First-principles data

Within r²SCAN+U, K3CrF6 (R-3) is found to have a mean atomic volume of 16.3 Å³/atom.
Within r²SCAN+U, BaFe$_5$O$_7$ (P1, no. 1) is found to have a mean atomic volume of 13.0 Å³/atom.
KAgAc$_2$Se$_4$ (R$\bar{3}$m, no. 166) was studied in r2SCAN, where its mean atomic volume equals 31.1 Å³/atom.
Within r²SCAN+U, Ba$_2$BiFeO$_6$ (R$\bar{3}$m, no. 166) is found to have a mean atomic volume of 14.2 Å³/atom.
Rb$_2$TeS$_2$ (Pmmn, no. 59) was studied in r²SCAN+rVV10, where its mean atomic volume equals 31.5 Å³/atom.
Within r2SCAN, Zr$_2$CoAuSn$_2$ (I$\bar{4}$2d, no. 122) is found to have a mean atomic volume of 20.7 Å³/atom.
Within r²SCAN+U, RaLaCo$_2$O$_5$ (C2/m, no. 12) is found to have a mean atomic volume of 14.1 Å³/atom.
Within r²SCAN+rVV10, K2CuNbSe4 (Fddd) is found to have a mean atomic volume of 28.4 Å³/atom.